| Formula | Symmetry | Theory | Refractive index at long wavelengths | Electronic permittivity | Refractive index at 589 nm | Birefringence at long wavelengths | Birefringence at 589 nm | Onset of direct absorption at 1 per μm [eV] |
|---|---|---|---|---|---|---|---|---|
| GaI₂K | Cm | r2SCAN+rVV10 shifted to the HSE06 gap | 2.19 | 4.80 | 2.39 | 0.035 | 0.067 | 2.59 |